{"formula": "single Sr atom on freestanding 1H-WS₂ monolayer with two adjacent S vacancies in the top S layer", "case": "at the transition state for crossing the sheet", "xc": "r2SCAN+rVV10", "energy required to deform the sheet [eV]": 7.65}